1. bis(bis(trimethylsilyl)amido)tin adsorbed on bare Cu(111), 0.67 intact molecules per nm²: r²SCAN+rVV10 (remark: this method missed its lab check) adsorbate binding energy Eb (more negative = stronger binding) -2.46 eV
2. TiI₄/purge/SiHCl₃/purge/H₂/purge thermal ALD cycle for TiSi₂ on C54-TiSi₂(111) (Si-terminated), doses: 10 Pa for 2 s then 100 Pa for 10 s then 100 Pa for 10 s, with 5 s purges: a mean-field microkinetic model on RPBE//rev-vdW-DF2 (worse than guessing on published processes) (remark: this model missed its lab check; saturation is unsure, as dense layers rebuild the surface; no growth of TiSi2; that may be false, as this functional puts deposition too far uphill) net Si GPC at 100 °C 0.00 atoms/nm², net Ti GPC at 100 °C 0.00 atoms/nm², net Si GPC at 200 °C 0.00 atoms/nm², net Ti GPC at 200 °C 0.00 atoms/nm²
3. gaseous GeH2(OH), name: dihydrido(hydroxo)germanium: binary-encounter-Bethe (BEB) theory on Hartree-Fock orbitals with an ωB97M-V threshold (remark: not checked against measurements) peak electron-impact total ionization cross section (TICS) 5.87 Å², electron energy at which the ionization cross section peaks 71 eV
4. Co(cyclo[C(CHCH3)CHCHCHCH])(EtCp) adsorbed on Al/Co-terminated CoAl(110): rev-vdW-DF2 adsorbate net charge from Bader charge analysis -1.79 e, adsorption-induced work function change at a coverage of one adsorbate per 1.6 nm² -1.09 eV, highest harmonic vibrational frequency of the adsorbate 3109 cm-1